r2SCAN with HSE06 band edges predicts that a Co_Mg center in LiNbO3-type TiMgO3 in R3c, rhombohedral (in the growth limit that most favours this defect) (remark: further charges may be stable) has a formation energy ΔE_f with the Fermi level at the center of the bandgap of 0.17 eV.
r2SCAN with HSE06 band edges gives La on Ba's site in BaAg2MgV2O8 in P-3 (in equilibrium with the phases into which the crystal would decompose) (remark: further charges may be stable) a formation energy ΔE_f with the Fermi level at the center of the bandgap of 1.38 eV.
r2SCAN with HSE06 band edges predicts that Ga on Nb's site in Ba2GaNbO6 in Fm-3m (in the growth that favours it most) has a formation energy ΔE_f with the Fermi level at the center of the bandgap of 0.37 eV.
r2SCAN with HSE06 band edges predicts that Nb on Hf's site in orthorhombic-I HfO2 in Pbca (in the growth that favours it most) has a formation energy ΔE_f with the Fermi level at the center of the bandgap of -0.47 eV.
r2SCAN with HSE06 band edges gives a Mn_Cu center in Cu2SiS3 in Cmc2_1, orthorhombic (in the growth limit that most favours this defect) (remark: further charges may be stable) a formation energy ΔE_f with the Fermi level at the center of the bandgap of 1.09 eV.
r2SCAN with HSE06 band edges predicts that a La_Ba center in barium aluminum niobium oxide (Ba2AlNbO6) in Fm-3m, cubic (in the growth limit that most favours this defect) (remark: further charges may be stable) has a formation energy ΔE_f with the Fermi level at the center of the bandgap of -1.03 eV.
r2SCAN with HSE06 band edges gives a Gd_Hg center in copper mercury oxide (Cu2HgO4) in I4_1/a, tetragonal (in equilibrium with the competing phases the host would decompose into) (remark: further charges may be stable) a formation energy ΔE_f with the Fermi level at the center of the bandgap of -0.61 eV.
r2SCAN with HSE06 band edges gives a Lu_i center in zircon VLuO4 (in the growth limit that most favours this defect) (remark: further charges may be stable) a formation energy ΔE_f with the Fermi level at the center of the bandgap of 1.05 eV.
r2SCAN with HSE06 band edges predicts that a W_Nb center in lithium niobium oxide (Li3NbO4) in I-43m, cubic (in the growth limit that most favours this defect) has a formation energy ΔE_f with the Fermi level at the center of the bandgap of -0.88 eV.
r2SCAN with HSE06 band edges gives a Gd_Sc center in scandium molybdenum oxide (Sc6MoO12) in R-3, rhombohedral (in the growth limit that most favours this defect) (remark: further charges may be stable) a formation energy ΔE_f with the Fermi level at the center of the bandgap of 0.80 eV.
r2SCAN with HSE06 band edges gives Al on Sn's site in SrSnV2O8 in C2/c (in the growth that favours it most) a formation energy ΔE_f with the Fermi level at the center of the bandgap of 0.85 eV.
r2SCAN with HSE06 band edges predicts that a La_Ba center in walstromite (Ca2BaSi3O9) (in the growth limit that most favours this defect) (remark: further charges may be stable) has a formation energy ΔE_f with the Fermi level at the center of the bandgap of -0.19 eV.
r2SCAN with HSE06 band edges gives a Cl_O center in tungsten oxide (WO3) in Pbcn, orthorhombic (8d (0.22, 0.49, 0.01), at the defect's most favourable chemical potentials) (remark: further charges may be stable) a formation energy ΔE_f with the Fermi level at the center of the bandgap of -0.42 eV.
r2SCAN with HSE06 band edges gives an Al_Si center in BaSiO3 in P2_12_12_1, orthorhombic (in the growth limit that most favours this defect) a formation energy ΔE_f with the Fermi level at the center of the bandgap of 0.57 eV.
r2SCAN with HSE06 band edges gives a Hf_Nb center in R-Nb2O5 (in the growth limit that most favours this defect) a formation energy ΔE_f with the Fermi level at the center of the bandgap of 1.30 eV.
r2SCAN with HSE06 band edges predicts that a Si_V center in VCa2O4Cl in Pbcm, orthorhombic (in the growth limit that most favours this defect) (remark: further charges may be stable) has a formation energy ΔE_f with the Fermi level at the center of the bandgap of 0.08 eV.